Relaxed structures from a DFT study of a Si vacancy near the interface of Si2N2O on Si(001)

They can include metastable forms and reference structures, such as a clean host or a free molecule. Learned potentials proposed many of the starting structures, and made any amorphous part.

A periodic cell (H8N50O25Si160), relaxed in r2SCAN:
243
Lattice="11.5491 0 0 0 11.5491 0 -0.0578 0.2343 28.0609" pbc="T T T"
O 7.362 7.464 0.099
N 11.329 0.219 0.171
N 3.503 3.33 0.363
Si 9.496 3.91 0.723
Si 6.543 11.473 0.673
Si 1.384 0.324 0.894
Si 5.105 3.695 0.922
Si 5.899 7.619 0.861
Si 1.365 7.759 0.906
Si 9.705 0.084 0.988
Si 10.484 7.792 0.988
Si 2.075 4.019 1.142
Si 1.9 9.794 2.039
Si 5.823 1.802 2.098
Si 9.631 5.867 2.096
Si 5.974 9.628 2.096
Si 9.533 2.054 2.245
Si 5.594 5.705 2.188
Si 9.766 9.653 2.259
Si 1.674 2.079 2.409
Si 1.922 5.977 2.368
Si 3.905 9.73 3.365
Si 3.814 1.905 3.471
Si 7.647 5.81 3.462
Si 7.634 1.979 3.586
Si 11.485 5.77 3.621
Si 7.793 9.594 3.574
Si 0.102 9.728 3.63
Si 11.363 2.033 3.74
Si 3.83 5.928 3.683
Si 3.841 3.879 4.843
Si 7.678 3.921 4.898
Si 7.671 7.693 4.946
Si 3.869 7.884 4.926
Si 3.841 11.567 4.85
Si 7.718 11.569 4.895
Si 11.511 0.072 5.012
Si -0.002 7.756 4.955
Si 11.483 3.924 5.062
Si 5.734 3.912 6.241
Si 5.766 11.594 6.221
Si 1.963 3.865 6.271
Si 9.544 3.925 6.348
Si 9.603 7.742 6.32
Si 1.95 7.768 6.314
Si 5.745 7.787 6.343
Si 1.951 11.597 6.271
Si 9.582 11.591 6.344
Si 2.063 1.953 7.62
Si 5.636 1.971 7.551
Si 1.962 5.783 7.635
Si 9.574 1.99 7.677
Si 5.712 5.794 7.658
Si 9.585 5.827 7.707
Si 1.918 9.711 7.674
Si 5.74 9.745 7.676
Si 9.574 9.677 7.701
Si 0.074 1.994 8.984
Si 7.56 2.001 8.995
Si 0.019 5.783 8.99
Si 7.637 5.818 9.036
Si -0.012 9.699 9.027
Si 3.821 5.634 9.065
Si 7.643 9.731 9.06
Si 3.825 9.899 9.06
Si 0.009 7.72 10.317
Si 3.823 7.751 10.304
Si -0.011 0.108 10.369
Si 7.632 0.137 10.409
Si 3.802 0.584 10.377
Si 0.011 3.88 10.406
Si 7.63 3.882 10.417
Si 7.634 7.764 10.353
Si 3.796 3.54 10.484
Si 9.61 7.731 11.624
Si 9.603 0.127 11.713
Si 1.91 0.231 11.742
Si 9.603 3.878 11.746
Si 5.703 7.737 11.696
Si 1.928 7.766 11.682
Si 5.692 0.21 11.772
Si 5.714 3.853 11.819
Si 1.894 3.872 11.855
Si 5.659 9.711 12.948
Si 9.62 9.669 12.925
Si 1.922 9.764 12.928
Si 9.571 5.855 13.038
Si 5.726 5.823 13.105
Si 1.93 5.879 13.11
Si 9.652 1.986 13.186
Si 1.851 2.007 13.327
Si 5.742 2.025 13.318
Si 7.649 9.574 14.17
Si 3.766 9.714 14.337
Si 0 9.845 14.255
Si 11.489 5.994 14.376
Si 3.847 5.809 14.516
Si 7.672 5.782 14.451
Si 7.75 1.947 14.563
Si 3.782 1.996 14.735
Si 11.488 2.049 14.729
Si -0.024 8.008 15.647
Si 7.661 11.368 15.598
Si 3.772 7.817 15.716
Si 7.588 7.769 15.701
Si 7.823 3.909 15.912
Si -0.007 4.206 15.856
Si 3.795 11.449 15.92
Si 11.431 11.493 15.944
Si 3.805 4.015 16.1
Si 9.55 8.23 16.891
Si 5.846 10.696 16.899
Si 1.848 7.877 17.077
Si 5.648 8.184 17.055
Si 5.898 3.681 17.231
Si 9.368 11.118 17.169
Si 9.735 4.436 17.328
Si 1.796 4.654 17.329
Si 1.821 11.111 17.259
O 9.29 1.01 18.001
N 1.685 6.315 18.026
N 1.897 9.451 17.98
N 9.104 9.59 18.051
N 6.089 2.202 18.264
H 10.074 3.362 18.286
O 5.322 7.271 18.424
O 1.487 3.515 18.492
Si 9.768 6.591 18.456
N 1.927 0.667 18.604
N 6.313 4.701 18.63
Si 6.158 0.503 18.726
N 8.258 7.16 19.084
Si 1.725 2.213 19.418
Si 5.503 5.985 19.422
Si 8.854 1.463 19.485
Si 6.645 3.27 19.508
Si 8.298 8.852 19.476
N 11.019 7.057 19.636
N 4.858 11.22 19.605
Si 3.315 0.35 19.708
Si 1.113 6.564 19.681
Si 1.653 9.461 19.685
N 7.502 0.481 19.874
H 7.915 6.674 19.908
O 6.814 9.389 19.928
N 3.372 2.059 19.959
N 8.245 3.02 19.97
N 4.107 5.144 19.994
O 0.075 9.665 20.033
N 2.105 7.917 20.34
O 10.127 1.171 20.445
N 2.519 10.636 20.604
Si 4.117 3.418 20.66
Si 10.844 8.408 20.72
Si 5.511 10.014 20.747
O 5.71 3.126 20.845
N 1.335 5.319 20.782
O 6.272 6.481 20.829
N 0.808 2.492 20.938
N 9.224 8.79 20.942
Si 2.996 5.478 21.241
N 4.727 8.593 21.432
Si 7.496 0.338 21.591
Si 10.848 2.069 21.593
Si 8.435 3.269 21.686
O 10.047 3.498 21.79
Si 1.338 3.906 21.784
Si 3.075 8.132 21.808
N 3.055 3.883 21.873
N 6.029 11.136 21.987
H 7.692 4.441 22.127
Si 5.908 7.454 22.108
O -0.025 8.194 22.184
Si 2.42 10.781 22.279
N 8.716 10.98 22.339
N 8.039 1.773 22.49
N 3.052 6.584 22.518
Si 8.683 9.296 22.484
N 7.166 8.48 22.749
O 3.613 11.731 22.719
O 1.072 11.424 22.844
N 2.591 9.262 22.988
Si 5.133 0.324 23.218
N 10.752 1.425 23.217
Si 9.138 0.718 23.411
N 5.17 2.035 23.384
H 6.048 2.535 23.417
N 0.807 4.26 23.437
N 5.38 6.385 23.463
H 6.782 8.82 23.632
Si 11.098 8.072 23.746
Si 0.812 1.085 23.893
O 7.945 6.057 23.859
N 10.531 6.495 23.934
N 9.733 9.124 23.916
N 2.201 2.122 23.961
Si 3.774 5.973 23.99
Si 3.876 2.604 24.304
N 3.496 4.313 24.442
Si 11.316 5.099 24.424
Si 6.525 5.963 24.609
Si 2.195 9.361 24.645
Si 1.89 3.676 24.67
Si 9.207 5.938 24.817
N 0.879 8.217 24.846
N 5.404 11.352 24.814
N 8.521 11.566 24.907
N 9.871 4.348 25.015
H 1.783 10.697 24.953
H 5.22 10.405 25.118
O 6.551 4.462 25.224
Si 9.206 10.033 25.282
N 3.209 6.784 25.408
O 0.565 0.716 25.456
O 3.457 9.296 25.739
O 6.434 7.108 25.773
N 0.668 5.533 25.874
Si 1.512 6.983 25.875
N 4.127 2.071 25.973
Si 5.415 0.965 26.073
O 8.077 9.188 26.11
N 6.86 1.948 26.151
O 8.917 6.68 26.235
N 9.791 1.737 26.331
N 1.632 3.24 26.338
O 10.414 10.487 26.283
Si 8.257 0.976 26.373
Si 9.759 3.433 26.448
Si 10.976 0.475 26.547
Si 6.873 3.619 26.6
Si 7.702 7.7 26.6
Si 3.553 7.942 26.65
Si 2.941 2.431 27.148
Si 0.796 4.421 27.259
N 8.367 3.882 27.368
N 1.992 7.668 27.392
O 5.448 11.643 27.459
O 5.778 4.236 27.576
H 10.017 8.164 27.639
N 10.786 3.986 27.697
O 4.721 8.02 27.73
O 2.407 1.008 27.789
N 8.145 0.275 28.007

A periodic cell (H8N50O25Si160), relaxed in r2SCAN:
243
Lattice="11.5491 0 0 0 11.5491 0 -0.0578 0.2343 28.0609" pbc="T T T"
O 7.323 7.432 0.125
N 11.329 0.225 0.178
N 3.496 3.328 0.367
Si 9.502 3.917 0.737
Si 6.533 11.478 0.686
Si 1.382 0.333 0.909
Si 5.09 3.686 0.949
Si 5.861 7.61 0.893
Si 1.375 7.765 0.932
Si 9.707 0.108 1.005
Si 10.491 7.837 1.06
Si 2.069 4.012 1.152
Si 5.796 1.8 2.135
Si 9.609 5.879 2.1
Si 5.982 9.634 2.111
Si 1.919 9.813 2.064
Si 5.519 5.684 2.244
Si 9.545 2.069 2.279
Si 9.822 9.725 2.335
Si 1.668 2.082 2.437
Si 1.913 5.965 2.386
Si 7.611 5.819 3.442
Si 3.917 9.725 3.397
Si 3.786 1.893 3.542
Si 7.625 1.987 3.591
Si 11.466 5.799 3.621
Si 7.816 9.617 3.576
Si 0.178 9.836 3.719
Si 11.377 2.06 3.795
Si 3.753 5.834 3.792
Si 7.585 3.943 4.879
Si 7.68 7.703 4.913
Si -0.01 7.799 4.931
Si 3.859 7.856 4.925
Si 3.886 11.557 4.919
Si 7.782 11.579 4.9
Si 3.656 3.767 5.054
Si 11.416 3.976 5.09
Si 0.15 0.189 5.193
Si 5.847 11.569 6.227
Si 9.653 0.087 6.343
Si 5.674 3.898 6.259
Si 9.444 3.978 6.307
Si 1.923 7.783 6.274
Si 5.766 7.773 6.298
Si 9.6 7.776 6.296
Si 2.195 0.212 6.561
Si 1.666 3.742 6.566
Si 5.761 1.949 7.572
Si 9.568 2.057 7.637
Si 1.875 5.826 7.635
Si 5.702 5.812 7.632
Si 9.553 5.869 7.683
Si 1.953 9.695 7.672
Si 5.786 9.696 7.654
Si 9.602 9.707 7.677
Si 3.686 1.745 8.679
Si 0.101 2.267 8.726
Si 7.645 2.011 9.002
Si 3.78 5.747 8.993
Si 7.618 5.84 9.017
Si 11.512 5.892 8.998
Si 3.866 9.62 9.032
Si 7.68 9.719 9.04
Si 0.014 9.763 8.996
Si 0.085 0.275 10.168
Si 3.697 3.719 10.216
Si 3.827 7.672 10.334
Si -0.008 7.807 10.322
Si 7.639 7.768 10.35
Si 3.852 11.614 10.305
Si 7.686 0.124 10.379
Si 7.62 3.903 10.388
Si 11.504 3.961 10.354
Si 9.695 0.183 11.61
Si 9.605 7.761 11.629
Si 5.742 0.122 11.728
Si 1.924 0.183 11.655
Si 5.635 3.811 11.678
Si 1.869 3.883 11.746
Si 9.575 3.909 11.73
Si 5.717 7.702 11.7
Si 1.912 7.762 11.68
Si 9.651 9.725 12.878
Si 1.896 9.764 12.911
Si 5.701 5.757 13.047
Si 9.565 5.873 13.03
Si 5.685 9.673 12.954
Si 9.658 1.998 13.136
Si 1.915 5.855 13.072
Si 1.883 1.998 13.217
Si 5.701 1.998 13.211
Si 7.68 9.584 14.15
Si 3.762 9.714 14.308
Si 0 9.835 14.252
Si 7.646 5.758 14.413
Si 11.487 5.981 14.358
Si 7.724 1.942 14.483
Si 3.834 5.796 14.481
Si 3.776 1.987 14.678
Si 11.514 2.041 14.659
Si -0.031 7.997 15.633
Si 7.646 11.38 15.571
Si 3.759 7.809 15.684
Si 7.587 7.756 15.665
Si -0.004 4.187 15.827
Si 7.811 3.89 15.871
Si 3.785 11.448 15.891
Si 11.43 11.498 15.919
Si 3.799 4.002 16.067
Si 9.54 8.212 16.876
Si 5.836 10.696 16.876
Si 5.641 8.178 17.023
Si 1.841 7.87 17.062
Si 9.355 11.121 17.146
Si 5.892 3.667 17.21
Si 1.815 11.11 17.244
Si 9.727 4.42 17.293
Si 1.79 4.644 17.312
O 9.282 1.001 17.996
N 1.678 6.306 18.013
N 1.892 9.447 17.967
N 9.085 9.584 18.023
N 6.085 2.192 18.249
H 10.053 3.345 18.255
Si 9.763 6.583 18.445
O 5.321 7.262 18.396
O 1.481 3.509 18.481
N 1.922 0.663 18.593
N 6.301 4.691 18.609
Si 6.152 0.493 18.715
N 8.254 7.154 19.076
Si 1.717 2.209 19.411
Si 5.494 5.98 19.403
Si 8.846 1.455 19.48
Si 6.638 3.264 19.493
Si 8.291 8.849 19.463
N 11.013 7.047 19.629
N 4.851 11.214 19.595
Si 3.308 0.345 19.7
Si 1.108 6.556 19.671
Si 1.648 9.455 19.675
N 7.494 0.474 19.869
H 7.91 6.672 19.902
O 6.806 9.383 19.92
N 3.363 2.054 19.952
N 8.236 3.014 19.962
N 4.099 5.14 19.985
O 0.07 9.654 20.024
N 2.1 7.911 20.331
O 10.118 1.166 20.442
N 2.511 10.632 20.597
Si 4.109 3.414 20.652
Si 10.836 8.4 20.714
Si 5.504 10.01 20.74
O 5.702 3.121 20.831
N 1.33 5.316 20.777
O 6.258 6.476 20.815
N 0.799 2.49 20.933
N 9.217 8.794 20.932
Si 2.992 5.474 21.236
N 4.721 8.588 21.427
Si 7.487 0.334 21.588
Si 10.839 2.064 21.591
Si 8.424 3.264 21.68
O 10.036 3.493 21.787
Si 1.331 3.904 21.782
Si 3.068 8.129 21.802
N 3.05 3.879 21.868
N 6.019 11.133 21.983
H 7.683 4.437 22.122
Si 5.901 7.446 22.101
O -0.042 8.188 22.185
Si 2.411 10.778 22.273
N 8.704 10.976 22.342
N 8.029 1.768 22.487
N 3.05 6.581 22.515
Si 8.676 9.291 22.479
N 7.164 8.466 22.741
O 3.604 11.726 22.717
O 1.065 11.425 22.837
N 2.58 9.258 22.981
Si 5.125 0.322 23.216
N 10.742 1.421 23.217
Si 9.126 0.714 23.415
N 5.16 2.035 23.381
H 6.04 2.532 23.418
N 0.797 4.261 23.437
N 5.376 6.384 23.469
H 6.795 8.777 23.641
Si 11.086 8.072 23.75
Si 0.804 1.082 23.893
O 7.939 6.056 23.886
N 9.718 9.122 23.922
N 2.192 2.122 23.962
Si 3.766 5.974 23.993
N 10.52 6.497 23.951
Si 3.867 2.604 24.304
N 3.487 4.313 24.44
Si 11.307 5.098 24.431
Si 6.515 5.968 24.626
Si 2.189 9.359 24.64
Si 1.882 3.675 24.67
Si 9.202 5.942 24.846
N 0.871 8.218 24.846
N 5.4 11.357 24.815
H 1.781 10.698 24.942
N 8.511 11.564 24.916
N 9.865 4.35 25.032
H 5.234 10.406 25.118
O 6.533 4.472 25.254
Si 9.194 10.03 25.293
N 3.199 6.786 25.415
O 0.558 0.711 25.456
O 3.448 9.297 25.74
O 6.425 7.12 25.782
N 0.663 5.534 25.881
Si 1.501 6.987 25.883
N 4.122 2.073 25.974
Si 5.413 0.97 26.076
O 8.075 9.186 26.141
N 6.858 1.954 26.159
N 9.789 1.735 26.338
N 1.628 3.24 26.34
O 8.911 6.684 26.266
O 10.408 10.487 26.289
Si 8.252 0.978 26.385
Si 9.757 3.43 26.462
Si 10.974 0.473 26.553
Si 6.87 3.621 26.623
Si 7.687 7.697 26.631
Si 3.542 7.947 26.657
Si 2.937 2.433 27.151
Si 0.795 4.42 27.265
N 8.368 3.878 27.386
N 1.978 7.676 27.403
O 5.449 11.648 27.463
O 5.787 4.232 27.617
N 10.787 3.983 27.707
O 4.7 8.026 27.747
H 9.986 8.269 27.726
O 2.403 1.015 27.802
N 8.141 0.287 28.027

A periodic cell (H8N50O25Si160), relaxed in r2SCAN:
243
Lattice="11.5491 0 0 0 11.5491 0 -0.0578 0.2343 28.0609" pbc="T T T"
O 7.356 7.493 0.113
N 11.331 0.235 0.182
N 3.507 3.343 0.369
Si 9.501 3.925 0.735
Si 6.544 11.498 0.686
Si 1.388 0.345 0.907
Si 5.105 3.711 0.937
Si 5.893 7.644 0.878
Si 1.378 7.779 0.924
Si 9.706 0.113 1.002
Si 10.49 7.832 1.035
Si 2.081 4.033 1.15
Si 5.821 1.823 2.122
Si 9.636 5.882 2.107
Si 5.971 9.66 2.117
Si 1.915 9.822 2.058
Si 5.594 5.723 2.202
Si 9.535 2.078 2.272
Si 9.775 9.705 2.3
Si 1.681 2.098 2.427
Si 1.937 5.99 2.379
Si 3.91 9.779 3.408
Si 3.816 1.933 3.506
Si 7.652 5.826 3.467
Si 7.629 2.004 3.609
Si 11.496 5.789 3.623
Si 7.786 9.632 3.601
Si 3.838 5.939 3.711
Si 0.128 9.79 3.656
Si 11.374 2.062 3.764
Si 3.85 0.071 4.923
Si 7.716 0.052 4.937
Si 3.847 3.894 4.897
Si 7.676 3.951 4.921
Si 7.667 7.708 4.944
Si 11.535 7.789 4.929
Si 3.869 7.909 4.938
Si 0.029 0.124 5.072
Si 11.504 3.959 5.081
Si 5.776 0.068 6.289
Si 9.614 0.058 6.343
Si 1.956 3.921 6.319
Si 5.751 3.938 6.285
Si 9.557 3.946 6.348
Si 1.921 7.838 6.283
Si 5.747 7.784 6.348
Si 9.6 7.764 6.306
Si 1.999 0.174 6.4
Si 1.912 5.874 7.622
Si 5.816 2.016 7.658
Si 9.662 2.002 7.667
Si 5.662 5.806 7.72
Si 9.556 5.854 7.692
Si 1.908 9.744 7.677
Si 5.765 9.723 7.686
Si 9.585 9.688 7.693
Si 2.098 2.121 7.834
Si 0.051 2.035 9.017
Si 7.742 1.988 9.002
Si 7.622 5.817 9.037
Si 11.525 5.833 8.976
Si -0.015 9.718 9.031
Si 3.831 9.75 9.032
Si 3.71 5.802 9.09
Si 7.666 9.713 9.063
Si 4.091 2.213 9.261
Si -0.01 7.746 10.325
Si 3.792 7.764 10.338
Si 0.005 0.12 10.372
Si 7.681 0.108 10.412
Si 3.88 0.166 10.396
Si -0.011 3.94 10.392
Si 7.646 3.869 10.395
Si 7.627 7.751 10.359
Si 5.575 3.658 11.538
Si 9.596 7.733 11.633
Si 9.632 0.107 11.728
Si 1.938 0.204 11.723
Si 5.692 7.668 11.692
Si 1.893 7.806 11.707
Si 9.597 3.898 11.764
Si 1.886 4.026 11.766
Si 5.755 11.605 11.794
Si 5.625 5.653 12.944
Si 9.624 9.656 12.948
Si 9.535 5.86 13.047
Si 5.696 9.606 12.994
Si 1.902 9.784 12.959
Si 1.874 5.916 13.12
Si 5.715 1.969 13.214
Si 9.664 1.986 13.168
Si 1.928 2.079 13.195
Si 7.668 9.52 14.207
Si 3.769 9.692 14.337
Si -0.005 9.838 14.281
Si 7.578 5.719 14.373
Si 11.441 6.009 14.395
Si 7.732 1.934 14.503
Si 3.826 5.782 14.475
Si 3.792 1.989 14.685
Si -0.014 2.068 14.66
Si 7.643 11.362 15.575
Si 7.557 7.696 15.693
Si 3.767 7.787 15.699
Si 11.506 8.009 15.669
Si -0.008 4.2 15.836
Si 7.793 3.886 15.869
Si 3.79 11.445 15.898
Si 11.438 11.515 15.927
Si 3.796 4 16.074
Si 9.524 8.199 16.887
Si 5.838 10.69 16.889
Si 5.634 8.168 17.048
Si 1.843 7.862 17.073
Si 5.885 3.669 17.218
Si 1.822 11.108 17.25
Si 9.352 11.117 17.151
Si 9.714 4.425 17.292
Si 1.788 4.644 17.321
O 9.276 0.997 18
N 1.682 6.303 18.027
N 1.907 9.445 17.972
N 9.071 9.578 18.024
H 10.03 3.339 18.243
N 6.082 2.193 18.256
O 5.312 7.266 18.425
O 1.476 3.507 18.486
Si 9.762 6.579 18.46
N 1.926 0.662 18.598
N 6.301 4.693 18.617
Si 6.153 0.495 18.722
N 8.254 7.15 19.094
Si 1.72 2.208 19.415
Si 5.496 5.978 19.419
Si 8.846 1.457 19.484
Si 6.638 3.264 19.499
Si 8.29 8.847 19.471
N 11.015 7.044 19.641
N 4.853 11.215 19.603
Si 3.311 0.347 19.706
Si 1.111 6.555 19.682
Si 1.655 9.455 19.678
N 7.494 0.478 19.875
H 7.912 6.67 19.921
O 6.808 9.385 19.929
N 3.366 2.056 19.957
N 8.238 3.017 19.964
N 4.101 5.138 19.997
O 0.074 9.654 20.016
N 2.104 7.912 20.339
O 10.122 1.171 20.441
N 2.513 10.633 20.602
Si 4.113 3.414 20.66
Si 10.842 8.404 20.715
Si 5.507 10.014 20.748
O 5.706 3.12 20.839
N 1.334 5.315 20.788
O 6.262 6.474 20.829
N 0.805 2.49 20.939
N 9.224 8.801 20.935
Si 2.995 5.474 21.247
N 4.725 8.592 21.435
Si 7.489 0.34 21.593
Si 10.842 2.07 21.591
Si 8.428 3.271 21.68
O 10.041 3.499 21.785
Si 1.337 3.903 21.789
Si 3.073 8.131 21.809
N 3.054 3.878 21.878
N 6.023 11.137 21.991
H 7.689 4.446 22.121
Si 5.906 7.453 22.108
O -0.031 8.2 22.184
Si 2.415 10.782 22.277
N 8.71 10.985 22.342
N 8.033 1.777 22.489
N 3.053 6.584 22.522
Si 8.684 9.3 22.48
N 7.169 8.477 22.744
O 3.607 11.733 22.718
O 1.069 11.428 22.845
N 2.587 9.263 22.987
Si 5.127 0.327 23.221
N 10.748 1.428 23.216
Si 9.132 0.725 23.412
N 5.165 2.04 23.386
H 6.046 2.536 23.42
N 0.802 4.263 23.443
N 5.381 6.394 23.474
H 6.792 8.805 23.635
Si 11.098 8.082 23.748
Si 0.809 1.089 23.895
O 7.946 6.07 23.879
N 10.531 6.506 23.945
N 9.732 9.134 23.917
N 2.198 2.127 23.968
Si 3.773 5.98 23.999
Si 3.873 2.612 24.307
N 3.493 4.32 24.446
Si 11.316 5.108 24.431
Si 6.525 5.976 24.623
Si 2.197 9.368 24.645
Si 1.887 3.681 24.676
Si 9.21 5.953 24.837
N 0.879 8.227 24.849
N 5.401 11.363 24.82
H 1.791 10.708 24.949
N 8.521 11.578 24.913
N 9.871 4.361 25.03
H 5.229 10.414 25.125
O 6.548 4.476 25.24
Si 9.206 10.045 25.285
N 3.208 6.793 25.419
O 0.562 0.721 25.459
O 3.459 9.305 25.74
O 6.435 7.122 25.787
N 0.669 5.544 25.882
Si 1.51 6.996 25.884
N 4.128 2.083 25.977
Si 5.417 0.978 26.078
O 8.077 9.202 26.114
N 6.863 1.962 26.155
N 9.795 1.748 26.338
N 1.633 3.25 26.346
O 8.921 6.699 26.255
O 10.412 10.498 26.291
Si 8.259 0.989 26.38
Si 9.762 3.443 26.46
Si 10.978 0.484 26.555
Si 6.876 3.63 26.612
Si 7.701 7.717 26.615
Si 3.552 7.956 26.659
Si 2.944 2.444 27.154
Si 0.799 4.432 27.267
N 8.371 3.892 27.381
N 1.988 7.687 27.401
O 5.453 11.661 27.468
O 5.785 4.245 27.594
N 10.79 3.994 27.709
O 4.714 8.036 27.746
H 10.01 8.224 27.69
O 2.409 1.025 27.8
N 8.146 0.298 28.02

A periodic cell (H8N50O25Si160), relaxed in r2SCAN:
243
Lattice="11.5491 0 0 0 11.5491 0 -0.0578 0.2343 28.0609" pbc="T T T"
O 7.353 7.473 0.111
N 11.326 0.232 0.184
N 3.508 3.318 0.369
Si 9.49 3.901 0.736
Si 6.54 11.48 0.681
Si 1.385 0.327 0.908
Si 5.105 3.684 0.94
Si 5.894 7.617 0.884
Si 1.382 7.753 0.932
Si 9.696 0.095 0.998
Si 10.473 7.78 1.033
Si 2.083 4.004 1.154
Si 5.817 1.798 2.128
Si 9.586 5.834 2.132
Si 5.974 9.639 2.112
Si 1.932 9.812 2.067
Si 5.583 5.691 2.213
Si 9.51 2.059 2.277
Si 9.771 9.668 2.261
Si 1.683 2.072 2.435
Si 1.928 5.955 2.387
Si 3.948 9.806 3.44
Si 3.82 1.919 3.525
Si 7.611 1.957 3.637
Si 7.586 5.713 3.551
Si 11.464 5.764 3.602
Si 7.803 9.571 3.57
Si 0.114 9.741 3.617
Si 11.36 2.033 3.747
Si 3.833 5.933 3.719
Si 3.785 3.882 4.914
Si 7.685 7.663 4.922
Si -0.011 7.759 4.915
Si 3.873 7.913 4.925
Si 7.755 11.531 4.92
Si 0.033 0.068 5.007
Si 3.971 0.117 5.011
Si 11.397 3.944 5.045
Si 7.487 3.807 5.088
Si 1.845 3.929 6.249
Si 1.99 0.107 6.304
Si 9.611 7.72 6.298
Si 1.926 7.808 6.271
Si 5.775 7.791 6.293
Si 9.652 11.556 6.312
Si 5.965 0.128 6.418
Si 9.476 3.895 6.354
Si 5.487 3.77 6.544
Si 9.593 1.943 7.647
Si 1.946 2.05 7.629
Si 1.921 5.853 7.606
Si 1.931 9.726 7.648
Si 5.686 5.838 7.657
Si 9.565 5.813 7.688
Si 9.607 9.649 7.678
Si 5.815 9.71 7.673
Si 4.009 2.287 8.735
Si 7.576 1.814 8.824
Si 0.002 2.003 8.986
Si -0.006 5.807 8.972
Si 7.621 5.786 9.013
Si 3.791 5.912 9.03
Si 0.011 9.691 9.008
Si 3.87 9.79 8.998
Si 7.697 9.65 9.062
Si 3.955 0.307 10.182
Si 0.025 0.1 10.339
Si 7.582 3.773 10.269
Si 0.014 7.728 10.314
Si 3.826 7.843 10.335
Si -0.022 3.901 10.375
Si 3.801 3.97 10.374
Si 7.655 7.706 10.362
Si 7.69 11.62 10.37
Si 2.008 0.236 11.618
Si 9.624 7.715 11.629
Si 9.652 0.103 11.696
Si 5.748 0.151 11.716
Si 9.556 3.848 11.678
Si 5.722 3.88 11.742
Si 5.726 7.735 11.699
Si 1.923 7.797 11.689
Si 1.882 3.922 11.785
Si 9.636 9.656 12.924
Si 1.946 9.81 12.896
Si 9.56 5.822 13.01
Si 5.701 9.703 12.952
Si 9.656 1.979 13.142
Si 5.755 5.812 13.085
Si 1.931 5.892 13.091
Si 1.91 2.017 13.22
Si 5.727 2.02 13.22
Si 7.675 9.569 14.18
Si 0.029 9.861 14.236
Si 11.488 5.983 14.349
Si 3.787 9.712 14.317
Si 7.68 5.783 14.446
Si 7.737 1.95 14.502
Si 3.86 5.801 14.489
Si -0.021 2.05 14.65
Si 3.801 1.994 14.684
Si -0.009 8.011 15.617
Si 7.664 11.384 15.579
Si 3.786 7.811 15.695
Si 7.608 7.765 15.703
Si 0.014 4.195 15.824
Si 7.827 3.898 15.885
Si 3.804 11.451 15.895
Si 11.445 11.509 15.917
Si 3.817 4.007 16.072
Si 9.571 8.241 16.879
Si 5.854 10.701 16.883
Si 5.659 8.18 17.043
Si 1.858 7.87 17.059
Si 5.907 3.674 17.217
Si 1.831 11.114 17.244
Si 9.373 11.136 17.151
Si 9.747 4.43 17.296
Si 1.807 4.646 17.312
O 9.299 1.019 17.995
N 1.693 6.309 18.012
N 1.901 9.449 17.965
N 9.114 9.603 18.035
N 6.097 2.198 18.255
H 10.081 3.366 18.267
Si 9.786 6.597 18.437
O 5.329 7.269 18.414
O 1.496 3.511 18.479
N 1.936 0.665 18.594
N 6.317 4.698 18.616
Si 6.165 0.499 18.718
N 8.274 7.167 19.065
Si 1.732 2.212 19.411
Si 5.509 5.983 19.414
Si 8.86 1.464 19.481
Si 6.652 3.269 19.499
Si 8.311 8.859 19.464
N 11.03 7.051 19.63
N 4.865 11.217 19.597
Si 3.322 0.347 19.702
Si 1.125 6.559 19.671
Si 1.662 9.457 19.674
N 7.509 0.481 19.868
H 7.929 6.679 19.887
O 6.825 9.39 19.92
N 3.378 2.057 19.954
N 8.251 3.022 19.965
N 4.115 5.142 19.992
O 0.086 9.657 20.028
N 2.117 7.913 20.331
O 10.132 1.171 20.442
N 2.524 10.633 20.598
Si 4.124 3.416 20.657
Si 10.853 8.401 20.716
Si 5.52 10.012 20.741
O 5.717 3.123 20.837
N 1.345 5.317 20.777
O 6.281 6.479 20.821
N 0.814 2.493 20.933
N 9.234 8.791 20.935
Si 3.005 5.476 21.24
N 4.736 8.59 21.427
Si 7.502 0.338 21.587
Si 10.854 2.068 21.591
Si 8.439 3.268 21.682
O 10.052 3.496 21.788
Si 1.344 3.906 21.784
Si 3.084 8.13 21.804
N 3.062 3.88 21.872
N 6.034 11.136 21.983
H 7.698 4.441 22.125
Si 5.917 7.45 22.103
O -0.022 8.186 22.184
Si 2.424 10.779 22.275
N 8.72 10.979 22.336
N 8.043 1.772 22.486
N 3.059 6.583 22.517
Si 8.693 9.295 22.479
N 7.177 8.474 22.743
O 3.617 11.73 22.714
O 1.078 11.421 22.843
N 2.598 9.259 22.985
Si 5.137 0.323 23.215
N 10.757 1.422 23.215
Si 9.141 0.717 23.41
N 5.171 2.035 23.383
H 6.05 2.534 23.42
N 0.81 4.264 23.439
N 5.385 6.386 23.466
H 6.798 8.806 23.632
Si 11.104 8.072 23.748
Si 0.814 1.08 23.895
O 7.948 6.057 23.873
N 10.533 6.497 23.947
N 9.74 9.128 23.916
N 2.2 2.121 23.963
Si 3.777 5.973 23.994
Si 3.876 2.603 24.304
N 3.497 4.312 24.443
Si 11.319 5.099 24.432
Si 6.526 5.968 24.619
Si 2.206 9.357 24.645
Si 1.891 3.675 24.674
Si 9.21 5.94 24.833
N 0.886 8.216 24.848
N 5.406 11.352 24.813
H 1.8 10.697 24.948
N 8.525 11.567 24.908
N 9.874 4.35 25.026
H 5.23 10.403 25.115
O 6.545 4.47 25.24
Si 9.211 10.034 25.285
N 3.21 6.781 25.416
O 0.564 0.709 25.458
O 3.463 9.29 25.747
O 6.433 7.117 25.779
N 0.669 5.532 25.885
Si 1.512 6.982 25.884
N 4.126 2.068 25.973
Si 5.417 0.965 26.074
N 6.861 1.95 26.149
O 8.083 9.189 26.115
N 9.794 1.738 26.334
N 1.633 3.239 26.343
O 8.914 6.681 26.25
O 10.414 10.489 26.294
Si 8.258 0.979 26.374
Si 9.761 3.433 26.458
Si 10.979 0.477 26.556
Si 6.873 3.618 26.61
Si 7.699 7.704 26.613
Si 3.554 7.936 26.662
Si 2.942 2.425 27.151
Si 0.797 4.416 27.271
N 8.368 3.878 27.376
N 1.99 7.667 27.405
O 5.449 11.647 27.463
O 5.784 4.228 27.597
N 10.786 3.983 27.712
H 10.017 8.145 27.678
O 2.402 1.008 27.796
O 4.713 8.003 27.753
N 8.14 0.284 28.011
